Calculated properties

Formula, Space group, Case, Method, Mobility of electrons in the photodiode [cm²/(V s)], Mobility of holes in the photodiode [cm²/(V s)]
HgTe3Zn2, Cc, -, AMSET (on r²SCAN's bands), 1002.1, 55.7
InTe, R3m, "wavelength: 940, thickness: 600, diameter: 5, bias: 1.2, gap: HSE06, bands: hse06", AMSET (on HSE06's bands), 300.2, 224.5